| crystal | symmetry | system | functional | remark | ¹⁷O isotropic hyperfine coupling constant [MHz] | uniaxial hyperfine constant b of the oxygen-17 nucleus (A∥ = a + 2b) [MHz] | ¹⁷O quadrupolar coupling constant C_Q [MHz] | η_EFG | local spin population from Voronoi analysis [electrons] | spin-up minus spin-down s occupation in the atom's PAW sphere [electrons] |
|---|---|---|---|---|---|---|---|---|---|---|
| HfO2 | Pca21, orthorhombic | (H_i–Si_Hf) defect complex, charge 0, spin 1/2, about C1 symmetry, nucleus: O with 3 Hf at 2.06 to 2.13 Å, 2.78 Å from the atom with the most spin | HSE | this charge is never the stable one; the electron may be partly the host's own | -18.8 | -3.83 | 1.57 | 0.78 | 0.033 | 0.002 |